DFT results

1. gaseous Ru(NH3), name: ammineruthenium: ωB97M-V//ωB97X-D3(BJ) Ru 5s share of the extra electron's orbital in the fragmented anion 96 %, root-mean-square radius of the extra electron's orbital in the fragmented anion 2.6 Å